First-principles data

| Crystal | Symmetry | System | Method | Remark | Result |
|---|---|---|---|---|---|
| Bi2NdO4Br | No. 123 | - | r²SCAN | - | square root of the c-axis mean-square displacement (MSD) of Nd at 298 K 0.092 Å; root-mean-square displacement of neodymium perpendicular to the c axis at 298 K 0.070 Å; square root of the c-axis mean-square displacement (MSD) of Bi at 298 K 0.080 Å; root-mean-square displacement of bismuth perpendicular to the c axis at 298 K 0.078 Å; square root of the c-axis mean-square displacement (MSD) of O at 298 K 0.098 Å; root-mean-square displacement of oxygen perpendicular to the c axis at 298 K 0.081 Å |
| FeYTeO6 | No. 163 | T = 600 K | r2SCAN+U | - | frequency at 50% cumulative lattice thermal conductivity 72 cm^-1; frequency at 90% cumulative lattice thermal conductivity 192 cm^-1 |
| Ba(OH)2·3H2O | Pnma | electrons | HSE06 + SOC | - | Seebeck coefficient (1e+18 cm⁻³ doping, 300 K) -393 μV K⁻¹; Seebeck coefficient (1e+19 cm⁻³ doping, 300 K) -203 μV K⁻¹; Seebeck coefficient (1e+20 cm⁻³ doping, 300 K) -63 μV K⁻¹ |
| olivine FePO4 | - | - | r2SCAN+U and HSE06 | - | strongest IR peak position 1084 cm^-1; integrated intensity of the strongest infrared absorption band 1503 km/mol; total infrared intensity 5860 km/mol; highest longitudinal-optic (LO) polar mode frequency 1242 cm^-1 |
| Cu3AsSeS3 | Cm | at 300 K | r²SCAN | - | phononic part of the thermal conductivity for heat flow along the crystallographic a axis 4.5 W/m·K; b-axis lattice thermal conductivity 3.9 W/m·K; c-axis lattice thermal conductivity 4.0 W/m·K |
| NiZnO2 | No. 166 | - | r2SCAN+U | - | root-mean-square displacement of Zn along one axis at 298 K 0.071 Å; root-mean-square displacement of Ni along one axis at 298 K 0.063 Å; root-mean-square displacement of O along one axis at 298 K 0.073 Å |
| HfNiCl6 | No. 163 | - | r2SCAN+U+rVV10 | - | average self-force constant of Ni 109 N/m; average self-force constant of Hf 242 N/m; average self-force constant of Cl 94 N/m |
| CoFeO5P | No. 62 | - | r2SCAN+U | - | energy above the convex hull 0.0 meV atom⁻¹; theoretical density 4.27 g cm⁻³ |
| BaAl2Te2Se2 | Cccm | at 300 K | r2SCAN+rVV10 | - | median free path of the heat carriers 18 nm; median vg (heat carriers) 1.6 km/s; median relaxation time τ of the heat carriers 10 ps |
| Hf2N2Se | No. 194 | T = 600 K | r²SCAN | - | median free path of the heat carriers 17 nm; median vg (heat carriers) 2.4 km/s; median relaxation time τ of the heat carriers 7.7 ps |
| 2H-NbSe2 | P63/mmc | - | r2SCAN+rVV10 | - | square root of the c-axis mean-square displacement (MSD) of Nb at 298 K 0.098 Å; root-mean-square displacement of niobium perpendicular to the c axis at 298 K 0.073 Å; square root of the c-axis mean-square displacement (MSD) of Se at 298 K 0.093 Å; root-mean-square displacement of selenium perpendicular to the c axis at 298 K 0.086 Å |
| Cu2SiSe2S | No. 36 | - | r²SCAN | - | mean vibrational wavenumber of the Cu sublattice 120 cm^-1; mean vibrational wavenumber of the Si sublattice 343 cm^-1; mean vibrational wavenumber of the Se sublattice 165 cm^-1; mean vibrational wavenumber of the S sublattice 271 cm^-1 |
| Al2Cu2TeS3 | No. 5 | - | r²SCAN | - | Al–S nearest-neighbor distance 2.27 Å; Cu–S nearest-neighbor distance 2.31 Å; Cu–Te nearest-neighbor distance 2.56 Å |
| Ni2MgAsO6 | No. 1 | T = 600 K | r2SCAN+U | - | median free path of the heat carriers 24 nm; median vg (heat carriers) 4.1 km/s; median relaxation time τ of the heat carriers 5.0 ps |
| ZrSrGe2O7 | No. 5 | mobile holes (h⁺) | r2SCAN + SOC | - | Seebeck coefficient (1e+18 cm⁻³ doping, 900 K) 828 μV K⁻¹; Seebeck coefficient (1e+19 cm⁻³ doping, 900 K) 630 μV K⁻¹; Seebeck coefficient (1e+20 cm⁻³ doping, 900 K) 432 μV K⁻¹; Seebeck coefficient (1e+21 cm⁻³ doping, 900 K) 236 μV K⁻¹ |
| AlLu3O6 | No. 148 | - | r²SCAN | - | Al–O nearest-neighbor distance 1.93 Å; Lu–O nearest-neighbor distance 2.16 Å |
| Ca2Zn(BO3)2 | C2/m | - | r²SCAN | without LO-TO splitting | highest Γ-point phonon frequency 1305 cm^-1 |
| CaLa2B10O19 | C2 | - | r²SCAN | signs depend on the cell's orientation | piezoelectric matrix element d34 (strain-charge form) -7.1 pC/N; piezoelectric matrix element d36 (strain-charge form) 1.4 pC/N |
| YbAl2S4 | Cccm | at 300 K | r²SCAN | - | percentage ratio of third-order to harmonic forces under classical thermal sampling 16; 100 × τ_4ph⁻¹/τ_total⁻¹ for heat-carrying modes 10; percentage contribution of tunneling to thermal conductivity 6 |
| CuZn2AlSe4 | I-42m | holes | HSE06 + SOC | - | Seebeck coefficient (1e+18 cm⁻³ doping, 900 K) 713 μV K⁻¹; Seebeck coefficient (1e+19 cm⁻³ doping, 900 K) 515 μV K⁻¹; Seebeck coefficient (1e+20 cm⁻³ doping, 900 K) 323 μV K⁻¹; Seebeck coefficient (1e+21 cm⁻³ doping, 900 K) 159 μV K⁻¹ |
| V4La3SrO16 | No. 115 | - | r²SCAN | - | average phonon frequency ⟨ω⟩ 348 cm^-1; Debye characteristic temperature from the first moment of the phonon spectrum 667 K; widest phononic band gap 201 cm^-1; vibrational zero-point energy 64.6 meV atom⁻¹; isochoric specific heat capacity (298 K) 0.479 J g⁻¹ K⁻¹ |
| CoTa2 | No. 140 | - | r²SCAN | - | density of states at the Fermi level with spin-orbit coupling 0.83 per eV per atom; atomisation energy per atom including spin-orbit effects 6.75 eV atom⁻¹ |
| type-II clathrate Ge | Fd-3m | holes | r2SCAN + SOC | The undoped crystal's own electrons and holes change the coefficient by 10 μV/K or more up to 10¹⁸ per cm³ at 900 K, and the second set's often at heavier doping and lower temperature too. Those values hang on the gap, and on giving electrons and holes the same relaxation time. r2SCAN usually makes a gap too narrow. In the DFT code and without spin-orbit coupling, HSE06 gives these bands a gap of 1.43 eV | Seebeck coefficient (1e+18 cm⁻³ doping, 600 K) 675 μV K⁻¹; Seebeck coefficient (1e+19 cm⁻³ doping, 600 K) 477 μV K⁻¹; Seebeck coefficient (1e+20 cm⁻³ doping, 600 K) 284 μV K⁻¹; Seebeck coefficient (1e+21 cm⁻³ doping, 600 K) 122 μV K⁻¹ |
| Ir5Mg2B2As | No. 127 | - | r2SCAN + SOC | The undoped crystal's own electrons and holes change the coefficient by 10 μV/K or more up to 10²¹ per cm³ at 300 K, up to 10²¹ at 600 K and up to 10²¹ at 900 K, and the second set's often at heavier doping and lower temperature too. Those values, of which some even have their sign reversed, hang on the overlap, and on giving electrons and holes the same relaxation time. r2SCAN can close a real gap | S (undoped, 300 K) -3 μV K⁻¹; S (undoped, 600 K) -5 μV K⁻¹; S (undoped, 900 K) -6 μV K⁻¹ |